Simulation summary

## (001) Ni₃LaGe₃ surface (space group #129), no spin
r2SCAN results
WF: 4.76 eV

## (112) Cu₂Ti₂GeSi surface (space group #129)
r2SCAN results
WF: 4.70 eV

## La2Ir (space group Pnma), (101) surface
r2SCAN results
WF: 2.69 eV

## (121) CoFeTa surface (space group #74)
r2SCAN results
WF: 4.44 eV

## (010) ScGe surface (space group #63)
r2SCAN results
WF: 2.78 eV

## (10-1) RuBi₆O₁₂ surface (space group #2)
r2SCAN results
WF: 4.53 eV

## (31-3) Pd₅Ge₃ surface (space group #15)
r2SCAN results
WF: 4.79 eV

## (112) Rh₂Ni₄Ac₃B₆C₃ surface (space group #139), no spin
r2SCAN results
WF: 3.30 eV